Simulation summary

The (100) surface of InGaTe$_5$ [I$\bar{4}$] (film 7.9 angstroms in thickness) was studied in HSE06@PBE, where its E$_{vac}$ − E$_{CBM}$ equals 3.83 eV. spinel tin(IV) nitride [Fd$\bar{3}$m] was studied in vdW-DF-C09, where its calculated energy gap between occupied and unoccupied states equals 0.119 eV. Within DFT (PBEsol), a neutral Ti monovacancy (V$_{\mathrm{Ti}}$) in TiTa$_2$NbC$_4$ [R3m] (periodic cell with 32 atoms) is found to have a density of states within about 0.4 eV of the Fermi energy of 0.303 states/eV per atom. Within DFT (PBE), the (001) surface of rock-salt ScS [Fm-3m] (12.9 Å film) is found to have a density of states within about 0.2 eV of the Fermi energy of 0.515 states/eV per atom. Within SevenNet-0 (machine-learned potential), the (001) surface of TiO2(B) [C2/m] (6.3 Å film) is found to have a surface energy γ of 0.34 J/m2. Measurements on TiO2 (rutile, P42/mnm) find a mean surface energy of 2.2 J/m² (anhydrous surface). nickel [Fm$\bar{3}$m] was studied in DFT-LDA, where its lattice parameter a equals 3.425 Å. Experiment gives it a = 3.524 Å (fcc). The (100) surface of tetragonal zirconium trialuminide (film 8.0 angstroms in thickness) was studied in r2SCAN meta-GGA, where its vacuum work function equals 4.33 eV. Experimentally, ZrAl3 (phase not stated) has a work function of 3.31 eV (1400 K, approximate). Within DFT (PBE), a Mg atom occupying a Zn lattice site (Mg$_{\mathrm{Zn}}$) in CaZn$_2$As$_2$ [P$\bar{3}$m1] (substitution level 1/12) is found to have a substitutional energy of -0.72 eV.